| formula | symmetry | case | method | remark | highest-frequency Γ mode without LO–TO splitting [cm-1] |
|---|---|---|---|---|---|
| tetragonal BaMn2Bi2 | I4/mmm | at 1.5 GPa | PBEsol | without LO-TO splitting | 197 |
| tetragonal YAsO2F2 | P-4m2 | - | PBEsol | without LO-TO splitting | 477 |